Relaxed structures from a DFT study of the gas-phase protolysis TaH3Cp2 + CH3SH → TaH2(CH3S)Cp2 + H2

They can include metastable forms and fragments. Learned potentials proposed many of the starting structures.

A free molecule (11 C, 15 H, 1 S and 1 Ta atoms, singlet), relaxed in ωB97X-D3(BJ):
28
pbc="F F F"
Ta 0.179 -0.135 0.131
C -1.273 2.983 0.955
H -2.264 2.513 0.855
H -0.966 3.357 -0.034
H -1.36 3.839 1.641
S -0.057 1.824 1.631
C -2.049 -1.07 0.114
H -2.88 -0.55 -0.355
C -1.178 -2 -0.513
H -1.228 -2.317 -1.553
C -0.25 -2.462 0.462
H 0.537 -3.197 0.303
C -0.551 -1.822 1.694
H -0.037 -1.969 2.641
C -1.653 -0.955 1.474
H -2.089 -0.286 2.211
C 2.524 0.085 -0.391
H 3.281 0.047 0.389
C 1.881 1.258 -0.868
H 2.02 2.261 -0.472
C 0.985 0.888 -1.904
H 0.364 1.567 -2.484
C 1.06 -0.522 -2.059
H 0.504 -1.112 -2.786
C 2.012 -1.018 -1.124
H 2.314 -2.057 -1.006
H 1.157 -0.128 1.583
H -0.98 0.981 -0.536
